Calculated properties

ZnSiPSb (I2_12_12_1, No. 24) by DFT (PBEsol) → directionally averaged hole effective mass (harmonic mean) 0.155 m0
YIn2Al2N5 (Cm, No. 8) by RPBE → directionally averaged hole effective mass (harmonic mean) 1.550 m0
NaHTeO4 (P2_1/c, No. 14) by LAK (remark: doubtful) → directionally averaged hole effective mass (harmonic mean) 4.729 m0
La2CdTiO6 (Fm-3m, No. 225) by DFT (PBEsol) (remark: doubtful) → directionally averaged hole effective mass (harmonic mean) 0.663 m0